Computed values

Formula & Case & Theory & Remark & Result \\
\hline
gaseous Rh(MeCp)(CO)2 & name: dicarbonyl(methylcyclopentadienyl)rhodium & ωB97M-V//ωB97X-D3(BJ) & - & C 2p contribution to the hole orbital after ionisation without geometry relaxation 59 %; Rh 4d contribution to the hole orbital after ionisation without geometry relaxation 29 %; O 2p contribution to the hole orbital after ionisation without geometry relaxation 9 %; r$_{rms}$ of the orbital vacated on vertical ionisation 2.1 angstrom \\
gaseous TaCl5(C2H4) & name: pentachloro(ethylene)tantalum & ωB97M-V//ωB97X-D3(BJ) & - & C 2p contribution to the hole orbital after ionisation without geometry relaxation 52 %; Cl 3p contribution to the hole orbital after ionisation without geometry relaxation 45 %; r$_{rms}$ of the orbital vacated on vertical ionisation 2.3 angstrom \\
gaseous GeH3Et & name: ethylgermane & ωB97M-V//ωB97X-D3(BJ) & - & C 2p contribution to the hole orbital after ionisation without geometry relaxation 50 %; H 1s contribution to the hole orbital after ionisation without geometry relaxation 24 %; Ge 4p contribution to the hole orbital after ionisation without geometry relaxation 22 %; r$_{rms}$ of the orbital vacated on vertical ionisation 1.8 angstrom \\
gaseous Si(iBu)Cl3 & name: trichloro(isobutyl)silane & ωB97M-V//ωB97X-D3(BJ) & - & C 2p contribution to the hole orbital after ionisation without geometry relaxation 53 %; Cl 3p contribution to the hole orbital after ionisation without geometry relaxation 32 %; H 1s contribution to the hole orbital after ionisation without geometry relaxation 7 %; r$_{rms}$ of the orbital vacated on vertical ionisation 2.3 angstrom \\
gaseous ZnMe(dmp) & name: (3-dimethylaminopropyl)(methyl)zinc & ωB97M-V//ωB97X-D3(BJ) & - & C 2p contribution to the hole orbital after ionisation without geometry relaxation 69 %; N 2p contribution to the hole orbital after ionisation without geometry relaxation 9 %; H 1s contribution to the hole orbital after ionisation without geometry relaxation 8 %; C 2s contribution to the hole orbital after ionisation without geometry relaxation 5 %; r$_{rms}$ of the orbital vacated on vertical ionisation 2.0 angstrom \\
gaseous ZrEtCl3 & name: trichloro(ethyl)zirconium & ωB97M-V//ωB97X-D3(BJ) & - & C 2p contribution to the hole orbital after ionisation without geometry relaxation 60 %; Zr 4d contribution to the hole orbital after ionisation without geometry relaxation 18 %; H 1s contribution to the hole orbital after ionisation without geometry relaxation 11 %; r$_{rms}$ of the orbital vacated on vertical ionisation 1.6 angstrom \\
gaseous C2H3 & name: vinyl radical & ωB97M-V//ωB97X-D3(BJ) & - & C 2p contribution to the hole orbital after ionisation without geometry relaxation 77 %; H 1s contribution to the hole orbital after ionisation without geometry relaxation 15 %; C 2s contribution to the hole orbital after ionisation without geometry relaxation 6 %; r$_{rms}$ of the orbital vacated on vertical ionisation 1.3 angstrom \\
gaseous AlMe2(OEt) & name: ethoxodimethylaluminium & ωB97M-V//ωB97X-D3(BJ) & - & C 2p contribution to the hole orbital after ionisation without geometry relaxation 56 %; O 2p contribution to the hole orbital after ionisation without geometry relaxation 26 %; H 1s contribution to the hole orbital after ionisation without geometry relaxation 8 %; r$_{rms}$ of the orbital vacated on vertical ionisation 2.1 angstrom \\
gaseous Htfac & name: trifluoroacetylacetone (enol) & ωB97M-V//ωB97X-D3(BJ) & - & C 2p contribution to the hole orbital after ionisation without geometry relaxation 60 %; O 2p contribution to the hole orbital after ionisation without geometry relaxation 35 %; r$_{rms}$ of the orbital vacated on vertical ionisation 1.6 angstrom \\
gaseous SiH3(tBu) & name: (tert-butyl)silane & ωB97M-V//ωB97X-D3(BJ) & - & C 2p contribution to the hole orbital after ionisation without geometry relaxation 52 %; H 1s contribution to the hole orbital after ionisation without geometry relaxation 25 %; Si 3p contribution to the hole orbital after ionisation without geometry relaxation 20 %; r$_{rms}$ of the orbital vacated on vertical ionisation 1.9 angstrom \\
gaseous iPrCp & name: isopropylcyclopentadienyl radical & ωB97M-V//ωB97X-D3(BJ) & spin-contaminated & C 2p contribution to the hole orbital after ionisation without geometry relaxation 97 %; r$_{rms}$ of the orbital vacated on vertical ionisation 1.8 angstrom \\
gaseous GeEt4 & name: tetraethylgermane & ωB97M-V//ωB97X-D3(BJ) & - & C 2p contribution to the hole orbital after ionisation without geometry relaxation 64 %; Ge 4p contribution to the hole orbital after ionisation without geometry relaxation 19 %; H 1s contribution to the hole orbital after ionisation without geometry relaxation 14 %; r$_{rms}$ of the orbital vacated on vertical ionisation 2.3 angstrom \\
gaseous ZnMe(iPr) & name: isopropyl(methyl)zinc & ωB97M-V//ωB97X-D3(BJ) & - & C 2p contribution to the hole orbital after ionisation without geometry relaxation 75 %; H 1s contribution to the hole orbital after ionisation without geometry relaxation 13 %; C 2s contribution to the hole orbital after ionisation without geometry relaxation 5 %; proportion of the orbital vacated on vertical ionisation lying outside the occupied shells of the free atoms 4 %; r$_{rms}$ of the orbital vacated on vertical ionisation 2.1 angstrom \\
gaseous ZrCl3(dmp) & name: trichloro(3-dimethylaminopropyl)zirconium & ωB97M-V//ωB97X-D3(BJ) & - & C 2p contribution to the hole orbital after ionisation without geometry relaxation 62 %; Zr 4d contribution to the hole orbital after ionisation without geometry relaxation 17 %; H 1s contribution to the hole orbital after ionisation without geometry relaxation 7 %; Cl 3p contribution to the hole orbital after ionisation without geometry relaxation 6 %; r$_{rms}$ of the orbital vacated on vertical ionisation 1.7 angstrom \\
gaseous CH2OMe & name: methoxymethyl radical & ωB97M-V//ωB97X-D3(BJ) & - & C 2p contribution to the hole orbital after ionisation without geometry relaxation 71 %; O 2p contribution to the hole orbital after ionisation without geometry relaxation 23 %; r$_{rms}$ of the orbital vacated on vertical ionisation 1.3 angstrom \\
gaseous AlMe2(CH2SiMe3) & name: dimethyl(trimethylsilylmethyl)aluminium & ωB97M-V//ωB97X-D3(BJ) & - & C 2p contribution to the hole orbital after ionisation without geometry relaxation 80 %; Al 3p contribution to the hole orbital after ionisation without geometry relaxation 7 %; Si 3p contribution to the hole orbital after ionisation without geometry relaxation 4 %; H 1s contribution to the hole orbital after ionisation without geometry relaxation 4 %; r$_{rms}$ of the orbital vacated on vertical ionisation 2.1 angstrom \\
gaseous AlMe2Cl & name: chlorodimethylaluminium (DMAC) & ωB97M-V//ωB97X-D3(BJ) & - & C 2p contribution to the hole orbital after ionisation without geometry relaxation 67 %; Cl 3p contribution to the hole orbital after ionisation without geometry relaxation 18 %; Al 3p contribution to the hole orbital after ionisation without geometry relaxation 4 %; C 2s contribution to the hole orbital after ionisation without geometry relaxation 4 %; H 1s contribution to the hole orbital after ionisation without geometry relaxation 4 %; r$_{rms}$ of the orbital vacated on vertical ionisation 2.1 angstrom \\
gaseous Sn(nBu)Cl3 & name: butyltrichlorotin & ωB97M-V//ωB97X-D3(BJ) & - & C 2p contribution to the hole orbital after ionisation without geometry relaxation 40 %; Cl 3p contribution to the hole orbital after ionisation without geometry relaxation 38 %; H 1s contribution to the hole orbital after ionisation without geometry relaxation 10 %; Sn 5p contribution to the hole orbital after ionisation without geometry relaxation 5 %; r$_{rms}$ of the orbital vacated on vertical ionisation 2.4 angstrom \\
gaseous ZnMe2(thf) & name: dimethyl(tetrahydrofuran)zinc & ωB97M-V//ωB97X-D3(BJ) & - & C 2p contribution to the hole orbital after ionisation without geometry relaxation 86 %; C 2s contribution to the hole orbital after ionisation without geometry relaxation 7 %; proportion of the orbital vacated on vertical ionisation lying outside the occupied shells of the free atoms 5 %; r$_{rms}$ of the orbital vacated on vertical ionisation 2.0 angstrom \\
gaseous GeCl3(OPh) & name: trichloro(phenoxy)germane & ωB97M-V//ωB97X-D3(BJ) & - & C 2p contribution to the hole orbital after ionisation without geometry relaxation 85 %; O 2p contribution to the hole orbital after ionisation without geometry relaxation 10 %; r$_{rms}$ of the orbital vacated on vertical ionisation 1.9 angstrom \\
gaseous α-terpinene & name: 1-isopropyl-4-methyl-1,3-cyclohexadiene & ωB97M-V//ωB97X-D3(BJ) & - & C 2p contribution to the hole orbital after ionisation without geometry relaxation 89 %; H 1s contribution to the hole orbital after ionisation without geometry relaxation 10 %; r$_{rms}$ of the orbital vacated on vertical ionisation 2.0 angstrom \\
gaseous Cr(CO)2 & name: dicarbonylchromium & ωB97M-V//ωB97X-D3(BJ) & spin-contaminated & C 2p contribution to the hole orbital after ionisation without geometry relaxation 40 %; Cr 3d contribution to the hole orbital after ionisation without geometry relaxation 35 %; O 2p contribution to the hole orbital after ionisation without geometry relaxation 22 %; r$_{rms}$ of the orbital vacated on vertical ionisation 1.7 angstrom \\
gaseous Rh(MeCp)(C2H4)2 & name: bis(ethylene)(methylcyclopentadienyl)rhodium & ωB97M-V//ωB97X-D3(BJ) & - & C 2p contribution to the hole orbital after ionisation without geometry relaxation 73 %; Rh 4d contribution to the hole orbital after ionisation without geometry relaxation 22 %; r$_{rms}$ of the orbital vacated on vertical ionisation 2.1 angstrom \\
gaseous CFBr2 & name: dibromofluoromethyl radical & ωB97M-V//ωB97X-D3(BJ) & - & C 2p contribution to the hole orbital after ionisation without geometry relaxation 43 %; Br 4p contribution to the hole orbital after ionisation without geometry relaxation 36 %; F 2p contribution to the hole orbital after ionisation without geometry relaxation 9 %; C 2s contribution to the hole orbital after ionisation without geometry relaxation 8 %; proportion of the orbital vacated on vertical ionisation lying outside the occupied shells of the free atoms 4 %; r$_{rms}$ of the orbital vacated on vertical ionisation 1.7 angstrom \\
gaseous SiH3(nBu) & name: butylsilane & ωB97M-V//ωB97X-D3(BJ) & - & C 2p contribution to the hole orbital after ionisation without geometry relaxation 66 %; H 1s contribution to the hole orbital after ionisation without geometry relaxation 16 %; Si 3p contribution to the hole orbital after ionisation without geometry relaxation 15 %; r$_{rms}$ of the orbital vacated on vertical ionisation 2.1 angstrom \\
gaseous SnH3(iPr) & name: trihydrido(isopropyl)tin & ωB97M-V//ωB97X-D3(BJ) & - & C 2p contribution to the hole orbital after ionisation without geometry relaxation 50 %; H 1s contribution to the hole orbital after ionisation without geometry relaxation 24 %; Sn 5p contribution to the hole orbital after ionisation without geometry relaxation 22 %; r$_{rms}$ of the orbital vacated on vertical ionisation 1.9 angstrom \\
gaseous BMe2(OiPr) & name: isopropoxydimethylborane & ωB97M-V//ωB97X-D3(BJ) & - & C 2p contribution to the hole orbital after ionisation without geometry relaxation 47 %; O 2p contribution to the hole orbital after ionisation without geometry relaxation 29 %; H 1s contribution to the hole orbital after ionisation without geometry relaxation 9 %; B 2p contribution to the hole orbital after ionisation without geometry relaxation 8 %; r$_{rms}$ of the orbital vacated on vertical ionisation 1.8 angstrom \\
gaseous GaMe & name: methylgallium & ωB97M-V//ωB97X-D3(BJ) & - & C 2p contribution to the hole orbital after ionisation without geometry relaxation 34 %; Ga 4s contribution to the hole orbital after ionisation without geometry relaxation 29 %; Ga 4p contribution to the hole orbital after ionisation without geometry relaxation 25 %; C 2s contribution to the hole orbital after ionisation without geometry relaxation 4 %; proportion of the orbital vacated on vertical ionisation lying outside the occupied shells of the free atoms 5 %; r$_{rms}$ of the orbital vacated on vertical ionisation 1.8 angstrom \\